Simulation summary

LaRhH4 [Immm] was studied in r2SCAN meta-GGA, where its heat of formation equals -0.62 eV/atom.
Within r2SCAN meta-GGA, V5CrFe4 [P4/mmm, #123] is found to have a magnetic moment of 0.28 Bohr magnetons per atom.
AgAuSb [F-43m] was studied in r2SCAN meta-GGA, where its volume equals 22.7 Å³/atom.
Zr2Fe3Co [P6_3/mmc, #194] was studied in r2SCAN meta-GGA, where its density of states at the Fermi level equals 0.69 per eV per atom.